{"compound": "gaseous AsF4", "system": "name: arsenic tetrafluoride", "method": "ωB97X-D3(BJ)", "center-to-ligand d_min(As–F) [Å]": 1.692, "longest centre–ligand distance r_max(As–F) [Å]": 1.760, "smallest fluorine–arsenic–fluorine angle [degrees]": 95, "maximum bond angle θ(F-As-F) [degrees]": 164}